| compound | space group | system | method | remark | result |
|---|---|---|---|---|---|
| CrVCN | Cm | - | revTPSS | not the ground state | electronic density of states near the Fermi level (within about 0.4 eV) 0.693 states/eV per atom; highest spin moment of any atom 1.639 μ_B |
| GeSi₂C₃ | Cm | - | rSCAN | - | electronic density of states near the Fermi level (within about 0.4 eV) 0.170 states/eV per atom |
| Cd5MgSe6 | P-3m1 | - | PBEsol | doubtful | electronic density of states near the Fermi level (within about 0.4 eV) 0.134 states/eV per atom |
| Ti3VO8 | C2/m | +3% uniaxial strain along [010], other dimensions held | PBEsol | doubtful | electronic density of states near the Fermi level (within about 0.4 eV) 0.280 states/eV per atom; DOS spin polarization near EF 91.34 % |
| ordered Ta₀.₅Nb₀.₅C | P6̄ | - | r²SCAN+rVV10 | - | electronic density of states near the Fermi level (within about 0.4 eV) 0.452 states/eV per atom |
| GeHfCSn | P3m1 | - | PBEsol | doubtful | electronic density of states near the Fermi level (within about 0.4 eV) 0.375 states/eV per atom |
| Au₃InSe₂ | Pmma | - | PBEsol | doubtful: the average over energy may be far from the value at the Fermi level itself, and can even change the other way | electronic density of states near the Fermi level (within about 0.4 eV) 0.274 states/eV per atom |
| Sn₄Si₄C₅Ge₃ | P3m1 | at 3 GPa | LDA | - | electronic density of states near the Fermi level (within about 0.4 eV) 0.151 states/eV per atom |
| ReW₂NbS₈ | Pmm2 | -0.8% biaxial strain parallel to (010) | rev-vdW-DF2 | - | electronic density of states near the Fermi level (within about 0.4 eV) 0.379 states/eV per atom; total energy per atom referenced to zero strain 1.998 meV atom⁻¹; average in-plane stress (tensile positive) -1.827 GPa |
| NbTiCrN₃ | P3̄m1 | uniaxial [0001] strain of +3.6% | RPBE | - | electronic density of states near the Fermi level (within about 0.4 eV) 0.460 states/eV per atom; DOS spin polarization near EF 8.28 %; highest spin moment of any atom 2.400 μ_B |
| Ge₃Bi₂Se₃Te₃ | C2/m | - | PBEsol | - | electronic density of states near the Fermi level (within about 0.4 eV) 0.233 states/eV per atom |
| Zr₃Si₃P₈ | P6̄ | at 5 GPa | r2SCAN | - | electronic density of states near the Fermi level (within about 0.4 eV) 0.263 states/eV per atom |
| InBNP | Amm2 | - | LDA | - | electronic density of states near the Fermi level (within about 0.4 eV) 0.229 states/eV per atom |
| Al₁₂WNbTa₂ | Pmmm | - | PBEsol | - | electronic density of states near the Fermi level (within about 0.4 eV) 0.242 states/eV per atom; shear modulus (VRH average) 105.0 GPa; E_VRH 252.3 GPa |
| Al₃Hf₃C₅ | P6₃/mmc | -1% biaxial strain parallel to (0001) | PBEsol | - | electronic density of states near the Fermi level (within about 0.4 eV) 0.082 states/eV per atom; total energy per atom referenced to zero strain 3.896 meV atom⁻¹; average in-plane stress (tensile positive) -5.401 GPa |
| NiCoIr₁₀Mg₄B₄ | P4/m | -1.2% biaxial strain parallel to (001) | PBEsol | - | electronic density of states near the Fermi level (within about 0.4 eV) 0.596 states/eV per atom; DOS spin polarization near EF -11.46 %; highest spin moment of any atom 1.724 μ_B; total energy per atom referenced to zero strain 5.282 meV atom⁻¹; average in-plane stress (tensile positive) -5.701 GPa |
| Hf3Co4Ni2Si6 | F222 | -0.5% biaxial strain in the (001) plane | PBEsol | - | electronic density of states near the Fermi level (within about 0.4 eV) 0.627 states/eV per atom; total energy per atom referenced to zero strain 0.826 meV atom⁻¹; average in-plane stress (tensile positive) -1.980 GPa |
| PbSi5Ge4C2 | Cm | +1.5% biaxial strain in the (001) plane, other dimensions held | LDA | - | electronic density of states near the Fermi level (within about 0.4 eV) 0.119 states/eV per atom |
| VCr2O6 | Cmmm | - | PBEsol | - | electronic density of states near the Fermi level (within about 0.4 eV) 0.407 states/eV per atom; DOS spin polarization near EF 84.68 %; highest spin moment of any atom 2.250 μ_B; relative energy E_rel (reference: P42/mnm ordering) 1.827 meV atom⁻¹ |
| Hf3Mo3C2N4 | P-3m1 | at 20 GPa | r2SCAN | - | electronic density of states near the Fermi level (within about 0.4 eV) 0.392 states/eV per atom |
| SnSi₂ | P3m1 | at the lattice parameters of GeSi₂ | PBE | - | electronic density of states near the Fermi level (within about 0.4 eV) 0.168 states/eV per atom |
| Zn₆O₄SeS | P3̄m1 | - | PBE+D3(BJ) | - | electronic density of states near the Fermi level (within about 0.4 eV) 0.092 states/eV per atom |
| ordered Ge₀.₈₇₅Si₀.₁₂₅C | P3m1 | ε_biax = +1.6% in the (0001) plane, all other strains zero | rev-vdW-DF2 | - | electronic density of states near the Fermi level (within about 0.4 eV) 0.173 states/eV per atom; total energy per atom referenced to zero strain 6.362 meV atom⁻¹; average in-plane stress (tensile positive) 4.966 GPa |
| ordered Hf₀.₂₅Ti₀.₇₅Si₂ | Amm2 | - | LDA | - | electronic density of states near the Fermi level (within about 0.4 eV) 0.294 states/eV per atom |